DFT results

Formula, Space group, Theory, "Electrons per atom (filled shells, La 5d)", "Band centre from the Fermi level (filled shells, La 5d) [eV]", "Electrons per atom (filled shells, La 4f)", "Band centre from the Fermi level (filled shells, La 4f) [eV]", "Electrons per atom (filled shells, Zn 3d)", "Band centre from the Fermi level (filled shells, Zn 3d) [eV]"
La₂Mg₅Zn₁₂, R3̄m, r²SCAN, 3.2, -1.80, 0.2, -1.27, 10, -7.47